W3MoS8 in P-6m2, No. 187, -4.5% biaxial strain in the (0001) plane | vdW-DF-cx | volume: 16.4 Å³/atom
MgGeO3 in R32, No. 155 | rigid-ion Morse (force field) | shear modulus (Hill average): 96.61 GPa | Young's modulus (Hill average): 249.1 GPa | elastic constant C11: 326.7 GPa | elastic constant C12: 139.2 GPa | elastic constant C13: 110.8 GPa | elastic constant C33: 401.5 GPa